Computed values

According to hybrid DFT (HSE06), In6AlP7 (R3m) has a calculated smallest direct gap of 1.628 eV.

According to HSEsol, Ag3P11 (Cm) (at 1.5 GPa) has a calculated smallest direct gap of 1.849 eV.

At the DFT (LDA) level, ScHfTaO6 (P-31c) shows a calculated smallest direct gap of 3.624 eV.

According to HSE06+D3(BJ), triclinic C6H14N4O4Te2 (P-1) has a calculated smallest direct gap of 2.694 eV.

According to rVV10, triclinic C10H14FeN4O12 (P-1) (at 8 GPa) has a calculated smallest direct gap of 0.324 eV.

According to hybrid DFT (HSE06), orthorhombic SnGe2Si2 (Imm2) (+1.5% uniaxial deformation along [100]) has a calculated smallest direct gap of 0.471 eV.

At the hybrid DFT (HSE06) level, rhombohedral Al5In3As3Sb5 (R3m) (in the unit cell of Ga3Al5As3Sb5) shows a calculated smallest direct gap of 0.587 eV.

According to hybrid DFT (HSE06), cubic GaIrNbLi (F-43m) has a calculated smallest direct gap of 1.761 eV and a hole mass (harmonic mean over directions) of 0.276 m_e.